Simulation summary

MgCdHg₄S₆ [Cm] | r2SCAN | hole effective mass mh* harmonically averaged over directions 0.276 m0 | G_Hill 15.94 GPa | Young's modulus (Voigt–Reuss–Hill average) 43.86 GPa | mixing enthalpy with respect to Cmc21 CdHg₂S₃ and Cmc21 MgHg₂S₃ 1.084 meV atom⁻¹ | Poisson's ratio from the Hill-averaged bulk and shear moduli 0.376 | longitudinal sound speed in the polycrystalline material 3.605 km s⁻¹
YGa₂AlN₄ [Pmm2] | r2SCAN | 50th-percentile optical transition energy 6.876 eV
Ti2WGe2 [P4/mbm], (100) surface, 13.2 Å film | BEEF-vdW | near-Fermi-level density of states (DOS, window half-width ≈ 0.2 eV) 0.667 states/eV per atom
Y₂NiGe [P2₁/m], (0 1 0)-oriented surface, 8.2 Å film | r2SCAN+rVV10 | near-Fermi-level density of states (DOS, window half-width ≈ 0.2 eV) 0.422 states/eV per atom
La₂Cd₃Ga₂ [C2/m] | BEEF-vdW | near-Fermi-level density of states (DOS, window half-width ≈ 0.4 eV) 0.663 states/eV per atom
B2 PdAl, Mg_Pd, 1 in 16 | rev-vdW-DF2 | near-Fermi-level density of states (DOS, window half-width ≈ 0.4 eV) 0.320 states/eV per atom
ordered Ba₀.₅Sr₀.₅CuGe₃ [Amm2] | LDA | enthalpy of formation -0.4 eV atom⁻¹
ordered Mg₀.₄Zn₀.₆S₀.₂Se₀.₈ [R3m] | PET-OMat-S (machine-learned potential) | frequency of the lowest Γ-point optical mode (negative values denote imaginary frequencies) 36.01 cm-1
MnFe₅CoNi₅ [P4mm] | PBEsol | elastic stiffness constant C13 169.1 GPa | elastic stiffness constant C33 355.7 GPa | elastic stiffness constant C44 154.4 GPa | largest atomic spin magnetic moment 2.514 μ_B | Poisson's ratio from the Hill-averaged bulk and shear moduli 0.279
Sn3O4 [P21/c], Se substituting for Sn (6-fold site), 1 in 12 | optB88-vdW (remark: doubtful: it includes the strain energy of another functional's geometry) | ΔE_sub 4.2 eV
CoAsO₄ [Imma], Mo_As, 1 in 4 | r2SCAN | net spin magnetic moment per cell 1 μ_B | largest atomic spin magnetic moment 0.588 μ_B
Rh2O3(II)-type ferric oxide [Pbcn], (1 0 0)-oriented surface, 3.4 Å film | LDA | near-Fermi-level density of states (DOS, window half-width ≈ 0.2 eV) 0.911 states/eV per atom | spin polarization ratio near the Fermi energy -11.55 % | largest atomic spin magnetic moment 3.095 μ_B
hexagonal TbH₃O₃, (0001)-oriented surface, 8.8 Å film | PBEsol | magnetic moment per atom 0.9 Bohr magnetons per atom
LaNiGe₃ [I4mm] | HSE06 | calculated electronic band gap 0.0 eV
AlSbSe₄ [C2/m] | TASK | near-Fermi-level density of states (DOS, window half-width ≈ 0.4 eV) 0.381 states/eV per atom
CaMg2S3 [P-3m1] | N12 | conduction-band effective mass 0.49 m0